Computed values

| Compound | Space group | Case | Method | Remark | Result |
|---|---|---|---|---|---|
| La3Te2S | P-3m1, #164 | under an applied pressure of 4 GPa | DFT-HSE06 | - | calculated energy gap 0.00 eV |
| LuGaTe3 | Cmc2_1, #36 | at the lattice parameters of ScGaTe3 | r2SCAN+D3(BJ) | without LO-TO splitting | highest Γ-point phonon frequency 233 cm⁻¹ |